Computed values

At the PET-OMAD-S (machine-learned potential) level, ZrMo5N6 in C2/m shows a Hill shear modulus of 185.5 GPa, a modulus of elasticity (Hill average) of 466.8 GPa, a polycrystalline Poisson's ratio ν (Hill average) of 0.258, a vL (polycrystal) of 7.980 km s⁻¹, a shear sound speed (polycrystalline) of 4.555 km s⁻¹ and a Debye temperature from elastic wave velocities of 696.3 K.
At the PBEsol level, GaAlN2 in P3m1 (+1% uniaxial strain along [1-100]) shows a unit-cell parameter a of 3.167 Å, a c-axis lattice parameter of 5.087 Å, a density ρ of 4.717 g cm⁻³, a mean distance to the closest neighbouring atom of 1.911 Å, a shortest Al–X distance (X in the first shell) of 1.899 Å and a first-shell Al bond distance (max.) of 1.913 Å.
At the PBE level, wurtzite BeTe (-1.2% biaxial strain in the (0001) plane) shows a strain component in the direction normal to (0001) of 0.383 %.
At the PBE level, TaMoS4 in P-6m2 (remark: doubtful: it includes the strain energy of another functional's geometry) shows a formation energy of -0.94 eV atom⁻¹.
According to CHGNet 0.3.0 (machine-learned potential), a two-dimensional structure of NbTe₄W (+1% biaxial strain in its plane) has a strain energy per atom of 0.652 meV/atom and an average in-plane stress (tensile positive) of 0.189 N/m.
According to PBEsol, AlBa₂O₆Ta in P4/mmm, No. 123 (on the lattice of Sr2AlTaO6) (remark: doubtful) has a harmonic average of the effective mass of holes over crystal directions of 1.335 m_0.
According to PET-OMat-S (machine-learned potential), Hf₂NiSi₄Zr in Pm, No. 6 has a compression modulus of 127 GPa.
At the r2SCAN level, O₃RuTi in R3c, No. 161 (at 5 GPa) shows a relative change in volume ΔV/V0 of -2.023 %.
According to PBE, Mg₂SSe₅Zn₄ in P3m1, No. 156 (-0.8% biaxial strain in the (0001) plane) has an atomic volume of 23.8 Å³ per atom.
According to PBEsol, YCd2InO5 in P63/mmc has a wavenumber of the lowest-lying optical phonon at the Brillouin zone centre (negative if imaginary) of 19.88 cm⁻¹.
According to bond-order (force field), ordered Cd₀.₁₂₅Zn₀.₈₇₅Te in R3m, No. 160 (+1% biaxial strain in the (0001) plane) has a strain energy per atom of 1.491 meV/atom and a half-trace of the in-plane stress tensor (compression negative) of 0.826 GPa.
At the PBEsol level, BiCsMo₂O₈ in P3̄m1, No. 164 shows an electron band mass of 1.42 m_0.
At the r2SCAN level, Ge4SSeTe2 in Cm (remark: doubtful: it includes the strain energy of another functional's geometry) shows an E_rel (reference: Pm ordering, 33% unlike pairs) of 0.320 meV/atom.
According to r2SCAN, Cd₃Ge₃STe₅ in Pmmm, No. 47 (remark: doubtful) has an electronic DOS in a window of about ±0.4 eV centered on the Fermi energy of 0.106 states/eV per atom.
According to r2SCAN, MoRu₃Si₃Zr₂ in Amm2, No. 38 (-0.75% biaxial strain in the (001) plane) has an electronic DOS in a window of about ±0.2 eV centered on the Fermi energy of 0.531 states/eV per atom, a strain energy per atom of 2.045 meV/atom and a half-trace of the in-plane stress tensor (compression negative) of -2.903 GPa.
At the PBE+D3 level, Ca₃Cl₃P perovskite (on the lattice of Ca3AsCl3) shows an electron band mass of 0.47 m_0.